At the PBE0 level, HfZrTi2O8 (Cmm2) shows a calculated width of the largest electronic gap close to EF of 4.675 eV and a calculated E_gap (HOMO-LUMO) of 4.675 eV.